Simulation summary

formula & space group & method & remark & total magnetic moment per atom [μB/atom] \\
\hline
ErMnNi$_{4}$ & F-43m, no. 216 & r2SCAN & 4f moments left out & 0.92 \\